{"formula": "Pb3SnS4", "sg": "Pmm2", "case": "neutral Pb-on-S antisite (site 2 of 3), 32-atom cell, from the pure elements", "xc": "PET-OMAD-S (machine-learned potential)", "formation energy [eV]": 2.28}
{"formula": "Zr3TiO8", "sg": "Cmmm", "case": "(100) surface, 10.1 Å film", "xc": "SG4", "electron affinity [eV]": 4.59}
{"formula": "Ag2Cu3", "sg": "I4/mmm", "xc": "GGA-PBEsol", "volume [Å³ per atom]": 13.5}
{"formula": "Zr2CoNiSb2", "sg": "Fdd2", "case": "Pt substituting for Co, 1 in 4", "xc": "PET-OMat-S (machine-learned potential)", "substitution energy [eV]": 0.06}
{"formula": "Fe2PtNiN", "sg": "P4/mmm", "case": "Ru dopant on a Fe site, 1 in 12", "xc": "r2SCAN+rVV10", "density of states within about 0.4 eV of the Fermi level [states/eV per atom]": 0.613, "spin polarisation near the Fermi level [%]": -59.73, "net spin moment of the cell [μB]": 38.98, "largest spin moment on one atom [μB]": 2.941}
{"formula": "IrRhCoAl3", "sg": "P4mm", "case": "Pt substituting for Ir, 1 in 4", "xc": "GGA-PBEsol", "density of states within about 0.4 eV of the Fermi level [states/eV per atom]": 0.367, "spin polarisation near the Fermi level [%]": 8.74, "net spin moment of the cell [μB]": 1.349, "largest spin moment on one atom [μB]": 0.427}
{"formula": "LiLuSeS", "sg": "P1", "xc": "HISS", "volume [Å³ per atom]": 20.8}
{"formula": "Mg13Mn", "sg": "C2/m", "case": "(110) surface, 14.2 Å film", "xc": "r2SCAN meta-GGA", "remark": "not the ground state", "surface energy [J/m²]": 0.74}
{"formula": "Ge6SnSe8", "case": "neutral Se monovacancy (next to 2 Ge and 1 Sn) in a sheet, 30-atom cell", "xc": "GGA-PBEsol", "height between the outermost atoms [Å]": 3.607, "mean outward shift of the defect site's first shell of neighbours [Å]": 0.140, "largest shift of a host atom [Å]": 0.729}
{"formula": "Zn2Lu2AlGaSe2Te6", "sg": "P1", "xc": "SevenNet-l3i5 (machine-learned potential)", "formation energy [eV per atom]": -0.72}
{"formula": "Gd2Co2BC3", "sg": "P1", "xc": "r2SCAN meta-GGA", "remark": "doubtful", "density of states within about 0.4 eV of the Fermi level [states/eV per atom]": 0.366, "spin polarisation near the Fermi level [%]": 32.80, "largest spin moment on one atom [μB]": 7.045, "energy of mixing from GdCoC2 and GdCoB2 in the Cc structure [meV/atom]": -13.31}
{"formula": "Ni2Si3", "sg": "P-4c2", "xc": "r2SCAN meta-GGA", "volume [Å³ per atom]": 12.6}
{"formula": "Ti4TaAl5", "sg": "P2/m", "case": "neutral Ti-on-Al antisite (site 1 of 3), 30-atom cell, from the pure elements", "xc": "MACE-MPA-0 (machine-learned potential)", "formation energy [eV]": 0.84}
{"formula": "Pd13Ag3", "sg": "Amm2", "case": "Li dopant on a Pd site (site 5 of 7), 1 in 26", "xc": "r2SCAN meta-GGA", "density of states within about 0.4 eV of the Fermi level [states/eV per atom]": 1.252}
{"formula": "Bi2SbGaTe6", "sg": "Pm", "case": "sheet, 2 layers", "xc": "DFT-LDA", "remark": "doubtful", "ionization energy [eV]": 5.02}
{"formula": "K2CuNbSe4", "sg": "Fddd", "case": "(0 1 0)-oriented surface, 13.4 Å film", "xc": "BEEF-vdW", "electron affinity [eV]": 3.58}